Calculated properties

La3Al2I4 in P-3m1 by r2SCAN → hyperbolic window width ΔE 0.30 eV, C*ab 14, CIELAB L* 55, redness (a*) 10, color coordinate b* 9, smallest principal plasma frequency ħω_p 0.04 eV
ZrPd2Be3 in P6/mmm, (20-21) slab by r2SCAN+rVV10 → electron work function 4.21 eV
ZrNb6 in R-3, (3-1-21) slab by r2SCAN → E_surf 2.04 J/m²
As2O3 (diarsenic trioxide) in P2_1 by r2SCAN → ε∞ 3.65
Tl4CaTe3 in I4/mcm, (001) slab by r2SCAN+rVV10 → E_surf 0.37 J/m²
SrTi2SnO6 in Fm-3m by r2SCAN → magnetic moment 0.00 μB/atom
ZnGa2As2S in Imm2 by HSE06 → calculated energy gap 1.85 eV
CdI in P6_3/mmc, temperature: 600, bands: hse06, carriers: holes, doping: 19 by strained cells' stresses (r2SCAN+rVV10) → longitudinal elastic constant cl (input to AMSET) 27 GPa